| Compound | Symmetry | Theory | Result |
|---|---|---|---|
| Rh5W3 | Amm2 | r²SCAN | mean Bader basin volume V_Bader of W 13.7 Å³; mean Bader basin volume V_Bader of Rh 14.7 Å³ |
| As2La2Sr | P4/mbm | r2SCAN+rVV10 | mean Bader basin volume V_Bader of Sr 24.6 Å³; mean Bader basin volume V_Bader of La 26.2 Å³; mean Bader basin volume V_Bader of As 33.8 Å³ |
| Li2O11P2V2 | P21212 | r²SCAN | mean Bader basin volume V_Bader of Li 3.3 Å³; mean Bader basin volume V_Bader of V 7.2 Å³; mean Bader basin volume V_Bader of P 2.9 Å³; mean Bader basin volume V_Bader of O 17.0 Å³ |
| CaPdBN | P4/nmm | r²SCAN | mean Bader basin volume V_Bader of Ca 12.5 Å³; mean Bader basin volume V_Bader of Pd 17.2 Å³; mean Bader basin volume V_Bader of B 5.5 Å³; mean Bader basin volume V_Bader of N 18.6 Å³ |
| I7TeZr3 | P3m1 | r2SCAN+rVV10 | mean Bader basin volume V_Bader of Zr 16.0 Å³; mean Bader basin volume V_Bader of Te 40.7 Å³; mean Bader basin volume V_Bader of I 43.4 Å³ |
| Ag4InSn3Sr2 | P-4m2 | r²SCAN | mean Bader basin volume V_Bader of Sr 20.9 Å³; mean Bader basin volume V_Bader of Ag 25.0 Å³; mean Bader basin volume V_Bader of In 25.6 Å³; mean Bader basin volume V_Bader of Sn 28.8 Å³ |
| Ta4NiGa | I422 | r²SCAN | mean Bader basin volume V_Bader of Ta 16.6 Å³; mean Bader basin volume V_Bader of Ni 15.0 Å³; mean Bader basin volume V_Bader of Ga 15.5 Å³ |
| BaIn2PdZn | P4/nmm | r²SCAN | mean Bader basin volume V_Bader of Ba 27.4 Å³; mean Bader basin volume V_Bader of Pd 26.3 Å³; mean Bader basin volume V_Bader of Zn 21.7 Å³; mean Bader basin volume V_Bader of In 25.3 Å³ |
| Br2CsSe4Tc3 | P21/c | r2SCAN+rVV10 | mean Bader basin volume V_Bader of Cs 38.4 Å³; mean Bader basin volume V_Bader of Tc 13.3 Å³; mean Bader basin volume V_Bader of Se 30.0 Å³; mean Bader basin volume V_Bader of Br 37.4 Å³ |
| CeCsPdS3 | P21/m | r2SCAN+rVV10 | mean Bader basin volume V_Bader of Cs 36.8 Å³; mean Bader basin volume V_Bader of Ce 18.6 Å³; mean Bader basin volume V_Bader of Pd 18.5 Å³; mean Bader basin volume V_Bader of S 30.0 Å³ |
| CGe3Tb5 | P63/mcm | r²SCAN | mean Bader basin volume V_Bader of Tb 18.1 Å³; mean Bader basin volume V_Bader of Ge 32.3 Å³; mean Bader basin volume V_Bader of C 17.1 Å³ |
| F5TlU | P21/c | r2SCAN+U | mean Bader basin volume V_Bader of Tl 29.4 Å³; mean Bader basin volume V_Bader of U 15.3 Å³; mean Bader basin volume V_Bader of F 14.0 Å³ |
| Li3Se4TiTl | P-43m | r2SCAN+rVV10 | mean Bader basin volume V_Bader of Li 4.1 Å³; mean Bader basin volume V_Bader of Tl 37.7 Å³; mean Bader basin volume V_Bader of Ti 10.9 Å³; mean Bader basin volume V_Bader of Se 47.7 Å³ |
| Ti3SbTe3 | P63/m | r2SCAN+rVV10 | mean Bader basin volume V_Bader of Ti 11.5 Å³; mean Bader basin volume V_Bader of Sb 30.1 Å³; mean Bader basin volume V_Bader of Te 37.6 Å³ |
| Co3Rb2S4 | Ibam | r²SCAN | mean Bader basin volume V_Bader of Rb 26.4 Å³; mean Bader basin volume V_Bader of Co 12.7 Å³; mean Bader basin volume V_Bader of S 28.6 Å³ |
| magnesium selenate (MgSeO4) | Cmcm | r²SCAN | mean Bader basin volume V_Bader of Mg 4.8 Å³; mean Bader basin volume V_Bader of Se 8.0 Å³; mean Bader basin volume V_Bader of O 14.9 Å³ |